r2SCAN+rVV10 run on hydroxylated MgO(111), with 13.1 bridging OH per nm², band of the antisymmetric Mo-O stretch of O bonded to Mo (one mode per cell) at the reacting site after the step O-H* + MoO2Cl2 → O-MoO2Cl* + HCl, A_cell = 0.9 nm² (remark: not checked against measurements; the product may have lower forms) finished: infrared intensity (per cell, field normal to the surface) = 0.0 km/mol
ωB97M-V//ωB97X-D3(BJ) run on gaseous Rh(NH2)3, name: triamidorhodium finished: Rh 4d share of the extra electron's orbital in the relaxed anion = 63 %, N 2p share of the extra electron's orbital in the relaxed anion = 24 %, N 2s share of the extra electron's orbital in the relaxed anion = 7 %, root-mean-square radius of the extra electron's orbital in the relaxed anion = 1.6 Å
r2SCAN on r2SCAN+rVV10 geometries run on bare a-InGaZnO4, surface O atom (bonded to Zn, and to Ta of the adsorbate; 0.3 Å below the adsorbate-free surface's top heavy atom) beside the adsorbed product of the step Ta(NMe2)5 → Ta(NMe2)4* + NMe2*, coverage 0.86 × 10¹⁴ cm⁻² (remark: one small patch, and a learned potential made the glass; the product may have lower forms) finished: Bader charge of O (ground state) = -1.21 e, Bader charge of O (with the core hole, counting its charge) = -0.76 e
harmonic transition-state theory on optB88-vdW//rev-vdW-DF2 run on *CH3CCH2 → *CH3CCH + *H on the Ni/Si-terminated NiSi(111) facet (remark: the same calculation in rev-vdW-DF2 missed its lab check on barriers) finished: log10 of the forward rate constant in s⁻¹ (200 °C) = -0.4, log10 of the forward rate constant in s⁻¹ (300 °C) = 2.1, log10 of the forward rate constant in s⁻¹ (400 °C) = 3.8, log10 of the backward rate constant in s⁻¹ (300 °C, per site at unit coverages) = 2.4
hybrid DFT (HSE06) run on 2H-MoS2 (P63/mmc), Mo-site Pt (Pt_Mo) finished: highest stable charge = 0.00 e
r2SCAN+rVV10 run on amorphous Si2N2O surface with 1.7 NH2/nm², 3.4 OH/nm² and 3.4 NH/nm², etch step (*NH)2(*O)SiF + HCl(g) → (*NH)(*O)SiClF + *NH2 (HCl breaking the Si-N back bond), reactant geometry at the Si center: r(Si-F) = 1.59 Å, r(Si-O) = 1.64 Å, r(Si-N) = 1.69, 1.71 Å, the 1.71 Å bond dissociates, in-plane cell area 1.18 nm² (remark: one patch of a glass that a learned potential made; one site of one small amorphous model; the saddle covers only a later part of the step; the surface is metastable, as it has a lower form) finished: Si-Cl distance at the transition state (a bond that the reaction forms) = 2.44 Å, N-H distance at the transition state (a bond that the reaction forms) = 1.03 Å, Cl-H distance at the transition state (a bond that the reaction breaks) = 2.18 Å, Si-N distance at the transition state (a bond that the reaction breaks) = 1.88 Å
DFT (PBEsol) run on layered hexagonal Al0.67Sc0.33N doped with 16.7 cat% B, held flat, epitaxial constraint: wurtzite-phase (0001), biaxial strain +1%, single quasirandom configuration, Al24Sc16B8N48 (remark: not checked against measurements) finished: lattice constant a = 3.255 Å, lattice constant c = 4.639 Å
DFT (r2SCAN) run on amorphous Ga-Zn oxide (Ga:Zn = 1:1), Zn atom (neighbours O at 1.95, 1.96 and 2.15 Å; H at 1.64 Å; nearest metal Ga at 2.81 Å; 1.64 Å from the defect) at an O vacancy holding one H (charge -1; as H on metal; the missing O was bonded to 2 Ga and 2 Zn; nearest metals Ga at 1.5 Å, Ga at 1.6 Å, Zn at 1.9 Å, Zn at 2.4 Å and Zn at 2.9 Å) (remark: such values missed their lab check; a learned potential made the glass; metals trap two of the electrons, and in HSE06 such forms are almost never as stable as charge +1) finished: quadrupole coupling C_Q of ⁶⁷Zn = 21.7 MHz, field-gradient asymmetry η = 0.11